Computed values

S₃Sb₂, two-dimensional crystal, +2% biaxial strain in its plane by hybrid DFT (HSE06) => calculated smallest direct gap 2.013 eV